At the WC level, the InAlSe<sub>2</sub> (100) surface (space group P-1) (14.8 Å thick film) shows an ionization energy of 4.82 eV.